Calculated properties

Q: What does ωB97X-D3(BJ) give for the transition state of the gas-phase oxidative addition Mo(CH2CHCHCH2)2 + SiH4 → MoH(CH2CHCHCH2)2(SiH3) (triplet path)?
A: The Si-H distance (breaking bond) is 1.60 Å, the Si-H Mayer bond order (breaking bond) is 0.59, the Mo-Si distance (forming bond) is 2.73 Å, the Mo-Si Mayer bond order (forming bond) is 0.42, the Mo-H distance (forming bond) is 1.84 Å and the Mo-H Mayer bond order (forming bond) is 0.35.